Computed values

- a single Zn adatom on one layer of pseudomorphic Zn on Cu(100): r²SCAN+rVV10 (remark: the added element's arrangement is assumed) minimum adatom–Zn distance at the TS of the lowest-barrier hop 2.50 Å, transition-state height above the clean surface's topmost atom, for the lowest-barrier hop 2.11 Å, Bader charge at the saddle point of the lowest-barrier hop 0.07 e, abs(μ_spin) on the adatom (Hirshfeld, easiest-hop saddle) 0.00 μB